When a surface O atom (bonded to Si, and to Ge of the adsorbate; 0.1 Å above the adsorbate-free surface's top heavy atom) beside the adsorbed product of the step O-Ge(OEt)3* + Sb(SiMe3)3 → O-Ge(OEt)2(Sb(SiMe3)2)* + SiMe3(OEt) (earlier: Ge(OEt)4 binds at O-H and loses OEt as EtOH) on α-cristobalite SiO2(101) with 4.9 Q³ silanols/nm² (surface coverage 0.61 nm⁻²) is calculated with r2SCAN on r2SCAN+rVV10 geometries (remark: the product may have lower forms), the Bader charge on O in the ground state is -1.46 e.
We ran r2SCAN on r2SCAN+rVV10 geometries on a surface O atom (bonded to C of the adsorbate; 2.3 Å above the adsorbate-free surface's top heavy atom) beside reacted Cr(CO)6 (split into C4CrO4 (on Ir), CO2 (with O from the slab, with no bond to the surface) and CO (on Ir)) on Ir(111), with a quarter layer of O in fcc hollows (2×2) (coverage 0.98 per nm²) (remark: other products may be lower) and found that its Bader charge on O in the ground state is -1.11 e and its Bader atomic charge q(O) in the core-hole final state, hole charge counted is -0.64 e.
When the W-vacancy pair (W_Hf–Vac_Zr) in hafnium zirconium oxide HfZrO4 (Pc, #7) (polar orthorhombic phase, Hf and Zr in alternate (001) planes, charge 0, atom: O with 1 O at 1.49 Å and 1 Hf at 2.11 Å, 1.7 Å from the defect) is calculated with DFT-r2SCAN, the ground-state Bader charge of O is -0.62 e and the change in O Bader charge relative to the perfect crystal is 0.70 e.
We ran r2SCAN on r2SCAN+rVV10 geometries on an O atom (in a molecule with no bond to the surface; bonded to C; accepting 2 H bonds from O) of intact adsorbed 2,2,6,6-tetramethyl-3,5-heptanedione (enol) on hydroxylated α-Al2O3(0001) (15.3 bridging OH/nm²) (surface coverage 0.73 nm⁻²) and found that its Bader charge on O in the ground state is -1.19 e, its Bader atomic charge q(O) in the core-hole final state, hole charge counted is -0.72 e and its Bader electrons gained by the adsorbate upon core-hole creation (overestimates the charge transfer) is 0.07.
We ran r2SCAN on r2SCAN+rVV10 geometries on an O atom (in OH; bonded to H, and to 3 La of the surface; donating an H bond to O) of reacted H2O2 (split into 2 × OH (on La)) on bare (0001)-oriented slab of hexagonal La2O3 (surface coverage 0.83 nm⁻²) (remark: other products may be lower) and found that its Bader charge on O in the ground state is -1.40 e.
We ran DFT-r2SCAN on the Hf-O pair (Hf_Y–O_i) in cubic Y2O3 (defect charge +1, Y site with CN = 6, host d(Y–O) = 2.25–2.33 Å) and found that its O Bader charge (one atom, 3.1 Å from the defect center) is -1.43 e, its Y Bader charge (one atom, 3.3 Å from the defect center) is 2.21 e, its O Bader charge (one atom, 3.5 Å from the defect center) is -1.45 e, its Y Bader charge (one atom, 3.7 Å from the defect center) is 2.20 e, its O Bader charge (one atom, 3.8 Å from the defect center) is -1.46 e and its O Bader charge (one atom, 3.9 Å from the defect center) is -1.46 e.
When an O atom (in C11H10Co2O5; bonded to C; O-C 1.14 Å) of the adsorbed product of the step CCTBA → CO* + C11H10Co2O5* (CCTBA dissociates at its Co-C bond) on Co(0001) (clean surface) (surface coverage 1.19 nm⁻²) is calculated with r2SCAN on r2SCAN+rVV10 geometries (remark: the product may have lower forms), the Bader charge on O in the ground state is -1.13 e.
We ran r2SCAN on r2SCAN+rVV10 geometries on a surface O atom (bonded to 2 Zr, and to C of the adsorbate; level with the adsorbate-free surface's top heavy atom) beside intact adsorbed EtCOOH on bare monoclinic ZrO2(-111) (coverage 0.75 per nm²) (remark: at best metastable, as a reacted form is lower; a bond of the surface opens) and found that its Bader charge on O in the ground state is -1.27 e and its Bader atomic charge q(O) in the core-hole final state, hole charge counted is -0.76 e.
We ran DFT-r2SCAN on oxygen trapped by the phosphorus vacancy in molybdenum phosphide MoP (P-6m2, #187) (O at a site neighboring 3 Mo) and found that its QTAIM atomic charge q(O) is -1.11 e and its volume of the O atom's Bader basin is 10.3 Å³.
We ran r2SCAN on r2SCAN+rVV10 geometries on an O atom (in C6O5W; bonded to C; O-C 1.15 Å; one of 2 alike) of reacted W(CO)6 (split into C6O5W (on Si and Ti) and O (on Si and Ti)) on clean C54-TiSi2(001) (surface coverage 0.64 nm⁻²) (remark: the thin slab distorts; the surface is metastable, as it has a lower form; other products may be lower; a charge-transfer final state, so the main line may lie higher) and found that its Bader atomic charge q(O) in the core-hole final state, hole charge counted is -0.72 e and its Bader electrons gained by the adsorbate upon core-hole creation (overestimates the charge transfer) is 0.71.
When a surface O atom (bonded to 3 Zn, and to Mg of the adsorbate; 1.4 Å below the adsorbate-free surface's top heavy atom) beside the adsorbed product of the step O-H* + MgCp2 → O-Mg(C5H5)* + CpH on hydroxylated wurtzite-phase ZnO(10-10) carrying 3.0 terminal and 3.0 bridging OH with 3.0 co-adsorbed H2O per nm² (surface coverage 0.75 nm⁻²) is calculated with r2SCAN on r2SCAN+rVV10 geometries (remark: the product may have lower forms), the Bader charge on O in the ground state is -1.33 e and the Bader atomic charge q(O) in the core-hole final state, hole charge counted is -0.83 e.
We ran DFT-r2SCAN on the Mg-S pair (Mg_Hf–S_O) in baddeleyite-type HfO2 (defect charge +2, O site with CN = 3, host d(O–Hf) = 2.04–2.14 Å) and found that its O Bader charge (one atom, 3.2 Å from the defect center) is -1.30 e, its O Bader charge (one atom, 3.3 Å from the defect center) is -1.30 e, its O Bader charge (one atom, 3.5 Å from the defect center) is -1.30 e, its q_Bader(Hf) averaged over 2 atoms 3.6 Å from the defect center is 2.63 e, its O Bader charge (one atom, 3.7 Å from the defect center) is -1.36 e and its O Bader charge (one atom, 3.8 Å from the defect center) is -1.37 e.
When Ni at the Mg position in magnesium oxide MgO (Fm-3m, #225) (charge +2, atom: O with 1 Ni at 1.93 Å and 5 Mg at 2.12 to 2.35 Å, 1.9 Å from the defect) is calculated with DFT-r2SCAN, the ground-state Bader charge of O is -1.39 e and the change in O Bader charge relative to the perfect crystal is 0.28 e.
We ran r2SCAN on r2SCAN+rVV10 geometries on an O atom (in CHO2; bonded to C, and to Ti of the surface; one of 2 alike) of the adsorbed product of the step OH* + HCOOH → O2CH* + H2O on hydroxylated anatase TiO2(001), with 4.7 terminal OH per nm² (coverage 0.78 per nm²) (remark: the real surface's full reconstruction is left out; the product may have lower forms) and found that its Bader charge on O in the ground state is -1.22 e, its Bader atomic charge q(O) in the core-hole final state, hole charge counted is -0.71 e, its Bader electrons gained by the adsorbate upon core-hole creation (overestimates the charge transfer) is 0.25 and its range of initial-state O 1s core-level shifts among like atoms (max − min) is 0.05 eV.
When the Al-Li pair (Al_Ga–Li_Ga) in monoclinic Ga2O3 (charge -2, on the Ga site with 6 O at 1.94 to 2.07 Å, atom: O with 1 Ga at 1.79 Å, 1 Al at 1.80 Å and 1 Li at 2.03 Å, 1.8 Å from the defect) is calculated with DFT-r2SCAN, the ground-state Bader charge of O is -1.44 e and the change in O Bader charge relative to the perfect crystal is -0.14 e.
When an O atom (bonded to 3 Hf at 2.02 to 2.17 Å; 3.8 Å into the amorphous HfO2 from the electrode's outer plane) in a stack of TiN(111)/a-HfO2/TiN(111) stack with 5.2 extra O atoms per nm² is calculated with DFT-r2SCAN (remark: one small model of the interface; the stack has a lower, rebuilt form), the Bader charge on O in the ground state is -1.35 e and the screening charge (electrons gained) on the core-hole atom in bands within roughly 1 eV of E_F is 0.00.